Formula  Space group  Case  Theory  Remark  Result  lab value
magnesium silver tin selenide (MgAg$_2$SnSe$_4$)  I$\bar{4}$2m, no. 121  silicon atom occupying a tin lattice site, 1 out of 4  r²SCAN  -  theoretical widest band gap in the vicinity of the Fermi level 0.622 eV; theoretical E$_{LUMO}$ − E$_{HOMO}$ 0.622 eV  -
zinc gallium oxide (Zn$_3$GaO$_4$)  I$\bar{4}$2m, no. 121  neutral vacant oxygen site, simulation box of 32 atoms  r2SCAN+D4  -  electronic density of states near the Fermi level (within about 0.4 eV) 0.086 states/eV per atom  -
Sc$_3$CAs  Cmcm, no. 63  -  PET-OMat-S (machine-learned potential)  without LO-TO splitting  highest-frequency Γ mode without LO–TO splitting 515 cm-1  -
lanthanum gallium selenide (La$_5$GaSe$_4$)  I4/m, no. 87  -  PBEsol  -  formation enthalpy -1.74 eV atom⁻¹  -
In2Al5Sb7  I-4m2  neutral Sb vacancy (site 4 of 4), 28-atom cell, from the pure elements  MACE-MPA-0 (machine-learned potential)  -  formation enthalpy 2.74 eV  -
chromium boride (Cr$_3$B$_2$)  P4/mbm, no. 127  -  HISS  -  theoretical electronic band gap 0.00 eV  Cr3B2 (phase not stated): band gap = 0 eV (metallic, no gap)
Au$_4$CuSn$_3$ intermetallic  P$\bar{6}$m2, no. 187  cadmium atom occupying a copper lattice site, 1 out of 4  PBEsol  -  electronic density of states near the Fermi level (within about 0.4 eV) 0.387 states/eV per atom  -
MoVS$_2$Se$_2$  Pm, no. 6  -  r²SCAN  -  electronic density of states near the Fermi level (within about 0.4 eV) 0.124 states/eV per atom; spin polarization ratio near the Fermi energy -44.45 %; maximum spin magnetic moment on a single atom 1.022 Bohr magnetons  -
hafnium indium gallium nitride (Hf$_4$InGaN$_2$)  P$\bar{6}$m2, no. 187  (11$\bar{2}$0) facet, slab thickness = 8.0 Å  HISS  -  theoretical electronic band gap 0.00 eV  -
Sn6Si3Ge  Imm2  -  HSE06  -  formation enthalpy 0.14 eV atom⁻¹  -
Mg$_3$CdHgSeTe$_4$  P1, no. 1  -  r²SCAN  -  density 4.945 g/cc; avg. NN distance r$_{NN}$ 2.705 angstrom; a-axis lattice constant 6.403 angstrom; lattice parameter b 7.826 angstrom; lattice parameter c 7.844 angstrom; mean bond length at the Cd site for 4-fold coordination 2.801 angstrom  -
CoCu intermetallic  R$\bar{3}$m, no. 166  -  PBEsol+DMFT  -  max. long-lived d moment (PM state) 0.827 Bohr magnetons; largest instantaneous d-shell magnetic moment 1.618 Bohr magnetons; quasi-particle mass in units of the bare band mass 2.235  -